Calculations on an isolated neutral Li–Re atom pair (lowest electronic state found, relative to the separated-atom limit) with scalar-relativistic MP2 (remark: not checked against measurements; lacks spin-orbit coupling, which matters here) yield an interaction energy (0.7 Å apart) of 121.9 eV, an interaction energy (0.8 Å apart) of 74.44 eV, an interaction energy (0.9 Å apart) of 46.01 eV, an interaction energy (1 Å apart) of 28.73 eV, an interaction energy (1.1 Å apart) of 18.29 eV and an interaction energy (1.2 Å apart) of 12.05 eV.
With harmonic transition-state theory on rev-vdW-DF2, we obtain for the reaction CHC* → CH* + C* on Rh(111) precovered with 4.0 I per nm² (1.01 nm² cell) (remark: this method missed its lab check on clean surfaces' barriers; the saddle has no imaginary mode on a rigid slab; the barrier may be too low, as DFT didn't follow the whole path) a log10 of the forward rate constant in s⁻¹ (200 °C) of 5.2, a log10 of the forward rate constant in s⁻¹ (300 °C) of 6.6, a log10 of the forward rate constant in s⁻¹ (400 °C) of 7.6 and a log10 of the backward rate constant in s⁻¹ (300 °C, per site at unit coverages) of 3.0.
Calculations on electron-impact cracking of GeHF$_{2}$ gas to GeF$_{2}$⁺ + H + 2e⁻ with CCSD(T)//ωB97X-D3(BJ) (remark: not checked against measurements) yield a thermochemical threshold energy at 0 K of 12.59 eV.
With HSE, we obtain for H on O's site in Si2ON2 (Cmc21) (remark: the carriers may be the host's own; the host's gap may be too narrow; this method missed its lab check) a transition level above valence band (+1/-1) of 3.75 eV and a transition level below conduction band (+1/-1) of 2.85 eV.
Calculations on Ga incorporated on the Y sublattice in C-type yttrium sesquioxide (lattice site of multiplicity 8 and Wyckoff letter a, bonded to 6 O, bond lengths averaging 2.28 Å) with r²SCAN yield a unpaired electrons (charge +3) of 1, a unpaired electrons (charge +2) of 0.0, a unpaired electrons (charge +1) of 1, a unpaired electrons (charge 0) of 0.0 and a unpaired electrons (charge -2) of 0.0.
Calculations on an Ir atom (in C10H14IrO4; bonded to 4 O, and to Si of the surface) of the adsorbed product of the step Si-H* + Ir(acac)3 → Si-Ir(acac)2* + Hacac on H-covered Si(100)-p(2×1) with all dimers doubly occupied (one H per dimer Si) (adsorption density 0.85 nm⁻²) with r2SCAN+rVV10 (remark: the product may have lower forms) yield a shortest bond length Ir-O of 2.00 Å, a longest bond length Ir-O of 2.01 Å, a bond length Ir-Si (to the surface) of 2.31 Å and a height above the adsorbate-free surface's top heavy atom of 2.5 Å.
Calculations on a Cl atom (in ClMoO2; bonded to Mo, and to Zn of the surface) of the adsorbed product of the step O-H* + MoO2Cl2 → O-MoO2Cl* + HCl on hydroxylated wurtzite ZnO(0001) with a bridging OH density of 5.6 × 10¹⁴ cm⁻² (adsorption density 0.92 nm⁻²) with r2SCAN+rVV10 (remark: the slab has an unscreened polarization field; the product may have lower forms) yield a bond length Cl-Mo of 2.62 Å, a bond length Cl-Zn (to the surface) of 2.44 Å and a height above the adsorbate-free surface's top heavy atom of 1.2 Å.
Calculations on AlHMe2 adsorbed on hydroxylated α-Al2O3(0001), with 15.3 bridging OH per nm² (undissociated, 0.73 molecules/nm²) with HSE06-D3//r2SCAN+rVV10 (remark: not checked against measurements; counts from the monomer, though the vapour can be largely dimers) yield an adsorption energy (negative if bound) of -1.95 eV.
With r2SCAN+rVV10, we obtain for the reaction HfCl4 → HfCl3* + Cl* at a full inhibitor layer of aniline (bound by aniline → C6H6N* + ½ H2; 2.6 per nm²), less one molecule per cell, on bare Mo(110) slab (cell footprint 1.54 nm²) a Bader charge of the reacting Hf atom at the transition state of 1.91 e and a Bader charge of the reacting Cl atom at the transition state of -0.67 e.
Calculations on cyclo[C(CH$_{3}$)(SiCl$_{3}$)CHCHCHCH] adsorbate on the Si-terminated PtSi(011) facet (axes b < a < c) with r2SCAN+rVV10//rev-vdW-DF2 (remark: the same calculation in rev-vdW-DF2 missed its lab check on binding energies) yield a harmonic free energy of adsorption at 10 Pa (200 °C) of -0.69 eV, a harmonic free energy of adsorption at 10 Pa (300 °C) of -0.38 eV and a harmonic free energy of adsorption at 10 Pa (400 °C) of -0.07 eV.
With r2SCAN + Landauer transport, we obtain for S substituting for Ru at the Σ3 (111)[1-10] symmetric tilt grain boundary in CsCl-type RuAl (6.49 solute atoms per nm²) (remark: this method missed its lab check on pure metals' clean boundaries; the solute changed the boundary's structure; the functionals differ widely on the added resistance; may not be converged) a specific resistance added to the clean boundary's of -0.050 fΩ m², a specific resistance of 1.46 fΩ m², a mean electron reflection probability of 66.9 % and a Landauer conductance per area of 0.4590 ×10¹⁵ S/m².
With HSE, we obtain for F incorporated on the O sublattice complexed with F incorporated on the O sublattice in hafnium(IV) oxide (HfO$_{2}$) (Pca2$_{1}$, orthorhombic) (most favourable atomic arrangement for each defect charge) (remark: the pair may not be bound; not checked against measurements) a change in formation energy at a hydrostatic volume change of -1.5% (charge +2, Fermi level at the valence band top) of 29 meV, a change in formation energy at a hydrostatic volume change of +1.5% (charge +2, Fermi level at the valence band top) of -41 meV, a change in formation energy at -2% biaxial strain in the (001) plane (charge +2, Fermi level at the valence band top) of 99 meV, a change in formation energy at +2% biaxial strain in the (001) plane (charge +2, Fermi level at the valence band top) of -100 meV, a change in formation energy at -1% strain under uniaxial stress along [100] (charge +2, Fermi level at the valence band top) of 49 meV and a change in formation energy at +1% strain under uniaxial stress along [100] (charge +2, Fermi level at the valence band top) of -49 meV.
With optB88-vdW//r2SCAN+rVV10, we obtain for the reaction [CH3O]* + Ru(EtCp)(dmpd) → dmpd* + [CH3O]Ru(EtCp) (Ru(EtCp)(dmpd) = (2,4-dimethylpentadienyl)(ethylcyclopentadienyl)ruthenium) at a full inhibitor layer of trimethoxy(propyl)silane (bound by Si(nPr)(OMe)3 → SiC5H13O2* + CH3O*; 1.7 per nm²), less one molecule per cell, on bare TiN(100) slab (cell footprint 1.78 nm²) (remark: not checked against measurements) a reaction energy (from the separated reactants to the separated products) of 1.76 eV.
With scalar-relativistic r2SCAN, we obtain for an isolated neutral B–N atom pair (lowest electronic state found, interaction energy divided by the bare nuclear Coulomb repulsion) (remark: not checked against measurements) a screening function (0.25 Å apart) of 0.280, a screening function (0.3 Å apart) of 0.224, a screening function (0.35 Å apart) of 0.182, a screening function (0.4 Å apart) of 0.152, a screening function (0.45 Å apart) of 0.128 and a screening function (0.5 Å apart) of 0.110.
Calculations on Al-for-Hf substitution at the (010)-plane 180° ferroelectric domain wall in o-phase (Pca2_1) Hf$_{0.5}$Zr$_{0.5}$O$_{2}$ (tetragonal pattern unchanged across the wall, polar layers unshifted, cations ordered in alternating planes ⊥ c, charge q = -1, defect position (0, 0, 0) in nonpolar parent-cell coordinates, wall area 53 Å²/defect) with r2SCAN on r2SCAN+rVV10 geometries (remark: not checked against measurements; the wall slides freely from some places; the wall is held partway through a step, so it depends on the defects' spacing; uncorrected for its images' field, which can attract the wall) yield a binding energy to the wall (positive if they attract) of 0.357 eV.
With r2SCAN + defect scattering theory, we obtain for interstitial F in TaSi2 (P6222) (remark: not checked against measurements) a residual resistivity in the dilute limit (averaged over directions) of 42.0 μΩ cm per at.%, a residual resistivity in the dilute limit (along a) of 46.2 μΩ cm per at.% and a residual resistivity in the dilute limit (along c) of 33.4 μΩ cm per at.%.
Calculations on the gas-phase reaction RuO4 + Si(NH2)(OSiH3)3 → RuO3(OSi(OSiH3)3)(NH2) (second reactant: a molecular model of an amino group on oxide; surface modeled: silicon oxynitride) with ωB97X-D3(BJ) (ωB97X-V for some structures) yield a transition-state entropy at 298 K and 1 bar (relative to the separated reactants, singlet path, step 2 of 2) of -203.4 J/(mol K) and a zero-point contribution to the transition-state enthalpy (relative to the separated reactants, singlet path, step 2 of 2) of 7.0 kJ/mol.
With harmonic transition-state theory on r2SCAN+rVV10//rev-vdW-DF2, we obtain for the reaction COH* → OH* + C* on Co(0001) (remark: the same calculation in rev-vdW-DF2 missed its lab check on barriers) a log10 of the forward rate constant in s⁻¹ (200 °C) of -4.7, a log10 of the forward rate constant in s⁻¹ (300 °C) of -1.8, a log10 of the forward rate constant in s⁻¹ (400 °C) of 0.3 and a log10 of the backward rate constant in s⁻¹ (300 °C, per site at unit coverages) of -2.4.
With HSE06 + Boltzmann transport with a constant mean free path, we obtain for intermetallic CaPdSn (Pnma, orthorhombic) (r2SCAN-relaxed structure, b < a < c) (remark: the same calculation in r2SCAN missed its lab check) an ordinary weak-field Hall coefficient at 295 K (negative if electron-like) (field along a) of 1.53 ×10⁻¹⁰ m³/C, an ordinary weak-field Hall coefficient at 295 K (negative if electron-like) (field along b) of -3.88 ×10⁻¹⁰ m³/C, an ordinary weak-field Hall coefficient at 295 K (negative if electron-like) (field along c) of -4.49 ×10⁻¹⁰ m³/C and an ordinary weak-field Hall coefficient at 295 K (negative if electron-like) (averaged over directions) of -2.28 ×10⁻¹⁰ m³/C.
With transition-state theory on ωB97M(2)//PBE0-D3(BJ), we obtain for the gas-phase reaction Sb(SiMe3)3 + HF → Sb(SiMe3)2F + SiHMe3 (remark: not checked against measurements; the barrier from the reactants' complex may be much higher) a log10 of the rate per molecule in s⁻¹ under 100 Pa of the co-reactant (200 °C) of -18.5, a log10 of the rate per molecule in s⁻¹ under 100 Pa of the co-reactant (300 °C) of -14.6 and a log10 of the rate per molecule in s⁻¹ under 100 Pa of the co-reactant (400 °C) of -11.9.
With ωB97M-V//ωB97X-D3(BJ), we obtain for the gas-phase dissociation C2HF3⁻ → CHF=CF⁻ + F (parent molecule: trifluoroethylene) (remark: not checked against measurements; the ion is at best metastable) a dissociation energy at 0 K of 2.86 eV.
Calculations on the Σ19 (116)[1-10] symmetric tilt grain boundary in fcc Cu with r²SCAN (remark: may include another fault beside the boundary; a lower structure may exist; may depend on the cell's size) yield a shortest Cu-Cu distance of 2.34 Å.
Calculations on dissociative electron attachment to gas-phase HOCH$_{2}$CH$_{2}$OH producing CH$_{2}$CH$_{2}$OH⁻ and OH (parent molecule: ethylene glycol) with r2SCAN-D4//ωB97X-D3(BJ) (remark: not checked against measurements) yield a thermochemical threshold energy at 0 K of 3.31 eV.
With r²SCAN, we obtain for an O atom (bonded to 2 Ga and 2 Zn; 3.78 Å from the defect) at an O vacancy holding one H (charge -1; as H on metal; the missing O was bonded to 2 In and 2 Zn; nearest metals In at 1.7 Å, Zn at 1.8 Å, In at 2.1 Å, Zn at 2.3 Å and Ga at 3.4 Å) in reduced-density amorphous InGaZnO$_{4}$ (ρ = 5.24 g cm⁻³) (remark: not checked against measurements; a learned potential made the glass; it may ionize in a larger cell; metals trap two of the electrons, and in HSE06 such forms are almost never as stable as charge +1; without the cell's charged background, about 0.2 eV higher per unit of positive charge; with the core hole its sign may differ) an initial-state O 1s binding-energy shift (relative to its element's mean in the defect-free film) of 0.57 eV and an initial-state O 1s binding-energy shift (relative to the same atom without the defect) of -0.13 eV.